Simulation summary

formula  space group  theory  result  experiment
orthorhombic Sc2SnGe  Imma, no. 74  r²SCAN  V/N 21.4 Å³ per atom  -
orthorhombic Mg2HfSe4  Cmmm, no. 65  r2SCAN+rVV10  calculated E_gap 1.38 eV  -
orthorhombic CdMn4Se5  Cmcm, no. 63  HSE06  calculated E_gap 2.05 eV  -
rhombohedral AlF3 (aluminum trifluoride)  R3m, no. 160  DD-r2SCANH  calculated E_gap 13.19 eV  AlF3 (R-3c): band gap 11.0 eV (approximate value)